Calculated properties

| Formula | Space group | System | expt. | Theory | γ_surf [J/m^2] |
|---|---|---|---|---|---|
| yttrium nitride (Y6N5) | C2/m, monoclinic | (021)-oriented surface | - | r²SCAN | 1.5 |
| thallium tin telluride (TlSn2Te3) | Immm, orthorhombic | (103)-oriented surface | - | r2SCAN+rVV10 | 0.3 |
| palladium tin antimonide (Pd4SnSb3) | Imm2, orthorhombic | (001)-oriented surface | - | r²SCAN | 0.8 |
| anatase-type ZrO2 | - | (101)-oriented surface | ZrO2 (monoclinic, P21/c): mean surface energy 1.9 J/m² (surface enthalpy, derived from experimental data) | r²SCAN | 1.0 |